Computed values

Ti4Cu8Zn3Al (space group Pm-3m) by DFT (r2SCAN) → bulk modulus B 148 GPa
NiGa2ZrN4 (space group Pmmm) by DFT (r2SCAN) → volumetric mass density 5.74 g/cm^3, E_compound − E_competing phases 111 meV/atom, cohesive energy 5.14 eV atom⁻¹, total DOS at the Fermi energy 0.25 per eV per atom
Li10Ca9B48Te2F10 (space group P4/mmm), treated as non-magnetic by r2SCAN+rVV10 → cell volume per atom 10.7 Å3/atom
Be7BO7N (space group P3m1) by r2SCAN, harmonic → min. optical phonon freq. at Γ (DFT-r2SCAN, neg. if imag.) 129 cm⁻¹, highest zone-centre mode frequency from r²SCAN, neglecting LO–TO splitting 1104 cm⁻¹, lowest cell-doubling phonon frequency (r2SCAN, negative if imaginary) 66 cm⁻¹, largest-magnitude imaginary frequency in the r2SCAN phonon spectrum (shown as negative, 0 if none) 0 cm⁻¹, highest frequency in the r²SCAN phonon dispersion 1171 cm⁻¹, mean vibrational frequency from the r²SCAN functional 655 cm⁻¹
VSe2 (vanadium diselenide) (space group P-3m1) by DFT-LDA → net spin moment 0.00 μ_B/atom
CaCoCrWSe6 (space group P-31c) by DFT (r2SCAN) → enthalpy of formation -0.75 eV atom⁻¹
NbVO5 (space group P42/m) by DFT (r2SCAN) → bulk modulus B 48 GPa
TeSe2 (space group P-3m1), orbitals: Se Te by r2SCAN+D4 → relative Se-p weight at the conduction band edge of the isolated layer 31 %, proportion of tellurium s states at the bottom of the conduction band of a free-standing single layer 0.00 %, relative Te-p weight at the conduction band edge of the isolated layer 55 %
Mn3Cu4Si (space group P-6m2) by DFT (r2SCAN) → volumetric mass density 7.37 g/cm^3, E_compound − E_competing phases 136 meV/atom, cohesive energy 3.77 eV atom⁻¹, total DOS at the Fermi energy 0.54 per eV per atom
KLi3Ti2F12 (space group R-3c) by DFT (r2SCAN) → cell volume per atom 15.5 Å3/atom
KNaW2O6 (space group P4/mmm) by DFT (r2SCAN) → enthalpy of formation -2.31 eV atom⁻¹
K2Mn3F9 (space group Cmmm) by r2SCAN+U → G 32 GPa, elastic modulus (E) 84 GPa
V2MoO7 (space group P-1) by r2SCAN+U+rVV10 (remark: the magnetic order is undecided) → maximum on-site magnetic moment 0.88 Bohr magnetons, volume magnetization μ0M 0.19 T, magnitude of the spin polarisation P at the Fermi energy 100 %
Cr2Mo4O9 (space group P-3) by r2SCAN+U → G 80 GPa, elastic modulus (E) 212 GPa
YScVO4 (space group Pnma) by r2SCAN+U → volumetric mass density 5.15 g/cm^3, E_compound − E_competing phases 64 meV/atom
CuBO2 (space group I-4) by hybrid DFT (HSE06) → calculated smallest valence-to-conduction band separation at the same k-point 3.62 eV
ilmenite NaBiO3 (space group R-3) by DFT (r2SCAN) → volumetric mass density 6.51 g/cm^3, E_compound − E_competing phases -18 meV/atom, cohesive energy 3.63 eV atom⁻¹ [measured: density = 6.5 g/cm³ (given as relative density)]
HgNb2O6 (space group Pbcn) by DFT (r2SCAN) → enthalpy of formation -2.34 eV atom⁻¹
CrNb2Se4 (space group P-3m1) by r2SCAN+rVV10 → maximum on-site magnetic moment 3.48 Bohr magnetons, volume magnetization μ0M 0.00 T, magnitude of the spin polarisation P at the Fermi energy 0.00 %, FM stabilisation energy against the most favourable competing order -90 meV per magnetic atom
FeNi2Ge3 (0 1 0) surface (space group Pnma) by DFT (PBEsol) → surface formation energy 1.62 J/m2
CaVO3F (space group Pcca) by DFT (r2SCAN) → enthalpy of formation -3.09 eV atom⁻¹
Pd3Sc2S6 (space group I-43m) by r2SCAN+rVV10 → net spin moment 0.00 μ_B/atom
Ti3S4F (space group C2/m) by r2SCAN+rVV10 → maximum on-site magnetic moment 0.20 Bohr magnetons, volume magnetization μ0M 0.05 T, magnitude of the spin polarisation P at the Fermi energy 49 %, FM stabilisation energy against the most favourable competing order 7 meV per magnetic atom
Mg3BiAs2P (space group P-3m1) by r2SCAN+rVV10 → volumetric mass density 4.82 g/cm^3, E_compound − E_competing phases 43 meV/atom, cohesive energy 3.06 eV atom⁻¹, total DOS at the Fermi energy 0.09 per eV per atom
Mo6CrRe2C9 (space group P-62m) by DFT (r2SCAN) → G 279.3 GPa, elastic modulus (E) 673 GPa
DyYbHf (space group Pmmn) by DFT (r2SCAN) → cell volume per atom 28.6 Å3/atom
Cr2Co4P3 (space group Pnma) by DFT (r2SCAN) → G 113 GPa, elastic modulus (E) 283 GPa
BaO (barium oxide) (space group P-43m) by DFT (r2SCAN) → enthalpy of formation -2.51 eV atom⁻¹ [measured: BaO (Fm-3m): formation enthalpy = -548 kJ/mol (298.15 K)]
FeP3N6 (space group P63mc) by r2SCAN+rVV10 → cell volume per atom 14.6 Å3/atom
Sc6Ni8Ir8Si7 (space group Fm-3m) by DFT (r2SCAN) → G 92 GPa, elastic modulus (E) 240 GPa
AlSi5B23 (1 -1 1) surface (space group P1) by r2SCAN+rVV10 (remark: may be polar) → surface formation energy 2.31 J/m2
Sr2NiIrO6 (space group C2/m) by r2SCAN+U → G 42 GPa, elastic modulus (E) 114 GPa